DFT results

| Compound | Symmetry | Functional | Calculated bandgap energy [eV] |
|---|---|---|---|
| Ag1 Al6 Ga1 In8 O24 | #156 | r²SCANh | 1.35 |